Calculated properties

derived from diffusion Monte Carlo on cohesion (with LDA's fixed nodes, against r2SCAN+rVV10) gives cubic BaZrO3 (Pm-3m) a lowering of the cohesive energy by diffusion Monte Carlo of 0.17 eV per atom. derived from diffusion Monte Carlo on cohesion (with LDA's fixed nodes, against r2SCAN+rVV10) gives antimony selenoiodide (P3m1) a lowering of the cohesive energy by diffusion Monte Carlo of 0.24 eV per atom. derived from diffusion Monte Carlo on cohesion (with LDA's fixed nodes, against r2SCAN+rVV10) gives cubic sodium antimonide (Fm-3m) a lowering of the cohesive energy by diffusion Monte Carlo of 0.06 eV per atom. derived from diffusion Monte Carlo on cohesion (with LDA's fixed nodes, against r2SCAN) predicts that sodium hydride (Fm-3m) has a lowering of the cohesive energy by diffusion Monte Carlo of -0.03 eV per atom. derived from diffusion Monte Carlo on cohesion (with LDA's fixed nodes, against r2SCAN+rVV10) predicts that AsSeI (P3m1) has a lowering of the cohesive energy by diffusion Monte Carlo of 0.35 eV per atom. derived from diffusion Monte Carlo on cohesion (with LDA's fixed nodes, against r2SCAN+rVV10) predicts that AlCaSiH (P3m1) has a lowering of the cohesive energy by diffusion Monte Carlo of 0.30 eV per atom.